Simulation summary

According to DFT-r2SCAN, diamond (Fd-3m) with 3.12% of the C atoms replaced by B (5.5×10²¹ cm⁻³) (neutral dopants in a periodic supercell, undoped r2SCAN lattice parameters, without SOC) (remark: the same calculation in HSE06 missed its lab check) has a calculated change in the band gap (undoped host with as many holes in jellium) of 0.052 eV, an optical effective mass (undoped host with as many holes in jellium) of 0.553 m_e and a unscreened plasma energy (undoped host with as many holes in jellium) of 3.72 eV.

At the LAK on r²SCAN geometries level, ZnSe (F-43m) with Cl on 6.25% of the Se sites (1.4×10²¹ cm⁻³) (periodic array of neutral dopants, at the undoped r2SCAN lattice, no spin-orbit coupling) (remark: the same calculation in HSE06 missed its lab check) shows a calculated change in the band gap (undoped host with as many electrons in jellium) of -0.012 eV.

According to TASK on r²SCAN geometries, Zn-doped BAs (F-43m, 5.7×10²⁰ cm⁻³, 1.56% of B sites substituted) (neutral dopants in a periodic supercell, undoped r2SCAN lattice parameters, without SOC) (remark: the same calculation in HSE06 missed its lab check) has a calculated change in the band gap (undoped host with as many holes in jellium) of 0.010 eV, an optical effective mass (undoped host with as many holes in jellium) of 0.292 m_e and a unscreened plasma energy (undoped host with as many holes in jellium) of 1.64 eV.

According to HSE06 on r²SCAN geometries, AlAs (F-43m) with Zn on 3.12% of the Al sites (6.8×10²⁰ cm⁻³) (periodic array of neutral dopants, at the undoped r2SCAN lattice, no spin-orbit coupling) (remark: this method missed its lab check) has a calculated change in the band gap (undoped host with as many holes in jellium) of 0.004 eV, an optical effective mass (undoped host with as many holes in jellium) of 0.529 m_e and a unscreened plasma energy (undoped host with as many holes in jellium) of 1.33 eV.

At the LAK on r²SCAN geometries level, GaSb (F-43m) with Si on 1.56% of the Ga sites (2.7×10²⁰ cm⁻³) (periodic array of neutral dopants, at the undoped r2SCAN+rVV10 lattice, no spin-orbit coupling) (remark: the same calculation in HSE06 missed its lab check) shows a calculated change in the band gap (undoped host with as many electrons in jellium) of -0.003 eV.

At the TASK on r²SCAN geometries level, anatase TiO$_2$:Cl (I41/amd) with Cl_O on 3.12% of O sites, 1.8×10²¹ cm⁻³ (neutral dopants repeated periodically, r2SCAN lattice constants of the undoped host, site symmetry m (C$_s$), SOC neglected) (remark: the same calculation in HSE06 missed its lab check) shows a calculated change in the band gap (undoped host with as many electrons in jellium) of 0.104 eV, an optical effective mass (undoped host with as many electrons in jellium) of 1.13 m_e and a unscreened plasma energy (undoped host with as many electrons in jellium) of 1.50 eV.

According to DFT-r2SCAN, CdTe (F-43m) with Al on 1.56% of the Cd sites (2.3×10²⁰ cm⁻³) (periodic array of neutral dopants, at the undoped r2SCAN+rVV10 lattice, no spin-orbit coupling) (remark: the same calculation in HSE06 missed its lab check) has a calculated change in the band gap (undoped host with as many electrons in jellium) of -0.005 eV, a rise of the absorption edge (undoped host with as many electrons in jellium) of 0.846 eV, an optical effective mass (undoped host with as many electrons in jellium) of 0.275 m_e and a unscreened plasma energy (undoped host with as many electrons in jellium) of 1.06 eV.

At the LAK on r²SCAN geometries level, SiGe (F-43m) at 6.25% Be occupancy of the Ge site (1.5×10²¹ Be atoms per cm³) (atomically ordered alloy, neutral dopants on a regular lattice, r2SCAN cell of the dopant-free crystal, SOC off) (remark: the same calculation in HSE06 missed its lab check) shows a calculated change in the band gap (undoped host with as many holes in jellium) of 0.059 eV, an optical effective mass (undoped host with as many holes in jellium) of 0.410 m_e and a unscreened plasma energy (undoped host with as many holes in jellium) of 3.14 eV.

According to TASK on r²SCAN geometries, AlSb (F-43m) at 6.25% Si occupancy of the Sb site (1.1×10²¹ Si atoms per cm³) (periodic impurity array (q = 0), undoped r2SCAN+rVV10 latt. params., w/o SOC) (remark: the same calculation in HSE06 missed its lab check) has a calculated change in the band gap (undoped host with as many holes in jellium) of 0.039 eV, an optical effective mass (undoped host with as many holes in jellium) of 0.438 m_e and a unscreened plasma energy (undoped host with as many holes in jellium) of 1.84 eV.

At the TASK on r²SCAN geometries level, Cl-doped CdTe (F-43m, 4.5×10²⁰ cm⁻³, 3.12% of Te sites substituted) (periodic impurity array (q = 0), undoped r2SCAN+rVV10 latt. params., w/o SOC) (remark: the same calculation in HSE06 missed its lab check) shows a calculated change in the band gap (undoped host with as many electrons in jellium) of -0.032 eV.

At the HSE06 on r²SCAN geometries level, SnO2 (P42/mnm) with I on 3.12% of the O sites (1.7×10²¹ cm⁻³) (periodic array of neutral dopants, at the undoped r2SCAN lattice, site symmetry m, no spin-orbit coupling) (remark: this method missed its lab check; the host is distorted throughout the cell; another form is close in energy, and other methods may prefer it) shows a calculated change in the band gap (undoped host with as many electrons in jellium) of -0.156 eV, a rise of the absorption edge (undoped host with as many electrons in jellium) of 1.752 eV, an optical effective mass (undoped host with as many electrons in jellium) of 0.418 m_e and a unscreened plasma energy (undoped host with as many electrons in jellium) of 2.38 eV.

At the TASK on r²SCAN geometries level, Ge-doped InSb (F-43m, 4.5×10²⁰ cm⁻³, 3.12% of In sites substituted) (periodic impurity array (q = 0), undoped r2SCAN+rVV10 latt. params., w/o SOC) (remark: the same calculation in HSE06 missed its lab check) shows a calculated change in the band gap (undoped host with as many electrons in jellium) of -0.010 eV.

According to TASK on r²SCAN geometries, Be-doped AlP (F-43m, 3.8×10²⁰ cm⁻³, 1.56% of Al sites substituted) (neutral dopants in a periodic supercell, undoped r2SCAN lattice parameters, without SOC) (remark: the same calculation in HSE06 missed its lab check) has a calculated change in the band gap (undoped host with as many holes in jellium) of 0.015 eV, an optical effective mass (undoped host with as many holes in jellium) of 0.620 m_e and a unscreened plasma energy (undoped host with as many holes in jellium) of 0.920 eV.

At the LAK on r²SCAN+rVV10 geometries level, hexagonal 2H-MoSe$_2$ (P63/mmc) with Mo sites 4.17% occupied by V (6.7×10²⁰ dopants/cm³) (periodically doped bulk layered solid, neutral dopants, cell held at the pristine r2SCAN+rVV10 size and shape, no spin-orbit interaction) (remark: the same calculation in HSE06 missed its lab check) shows a calculated change in the band gap (undoped host with as many holes in jellium) of 0.002 eV.

At the HSE06 on r²SCAN geometries level, InN (P63mc) at a doping level of 2.0×10²¹ cm⁻³ (6.25% substitution of N by S) (neutral dopants in a periodic supercell, undoped r2SCAN lattice parameters, without SOC) (remark: this method missed its lab check) shows a calculated change in the band gap (undoped host with as many electrons in jellium) of -0.182 eV, a rise of the absorption edge (undoped host with as many electrons in jellium) of 2.281 eV, an optical effective mass (undoped host with as many electrons in jellium) of 0.514 m_e and a unscreened plasma energy (undoped host with as many electrons in jellium) of 2.32 eV.